Simulation summary

formula	space group	method	real permittivity ε′ at 633 nm	ε″(633 nm)
Ca₄Ag₃Au	P4/mmm, tetragonal	r2SCAN	-8.6	8.5
LaHfTiIr2	I-4m2	r2SCAN	-2.5	21
HfPd₉Cu₂	P4/mmm, tetragonal	r2SCAN	-5.7	19
LaRhAgGa₂	P4/nmm, tetragonal	r2SCAN	-7.1	16
FeNi₂Au	Pmmm, orthorhombic	r2SCAN	-12	25
Y₅BiP₄	R3̄m, rhombohedral	r2SCAN	8.2	9.7
NaPd3Si2	Imm2	r2SCAN	-4.4	17
Pd₈CuSi₂	Immm, orthorhombic	r2SCAN	-9.0	20
YScFe4	F-43m	r2SCAN	-4.3	26
ordered Ba₀.₅Ca₀.₅Ga₂	Immm, orthorhombic	r2SCAN	-2.3	11
Ta₅Ni₄As₄	I4/m, tetragonal	r2SCAN	5.2	22
Y₂Pt₃AuSn₄	P4̄m2, tetragonal	r2SCAN	2.1	17
ScHf₂Pd₄Si₄	Immm, orthorhombic	r2SCAN	6.6	19
Ru₂Zn₂Ge	P4/mbm, tetragonal	r2SCAN	8.3	15
Sr3Zn8Al3	Immm	r2SCAN	-13	23
CuAu₁₂Al₆	R3̄, rhombohedral	r2SCAN	-16	21